{"formula": "reaction Rh(CH2CHCHCH2)(Cp)* → Rh(Cp)* + CH2CHCHCH2* on Rh(100)", "xc": "rev-vdW-DF2", "remark": "this method puts whole depositions too far uphill; an adsorbate's ring lies on the surface, and has nearly left its metal", "reaction energy (each species adsorbed separately) [eV]": -0.45}
{"formula": "(110)-oriented silicon in which every top surface atom carries one H atom", "case": "etch step F2(g) → F (on a further H) + F (on the site's own Si), with the surface's Si-Si (the named bond) and Si-H parted, which frees HF, with the surface's Si-Si formed (the first reaction of F2 near the Si-Si back bond of (*Si)(*SiH)2SiF), 1.25 nm² surface cell", "xc": "r²SCAN+rVV10", "remark": "not checked against measurements", "reaction energy (from the separated reactants to the product) [eV]": -6.09}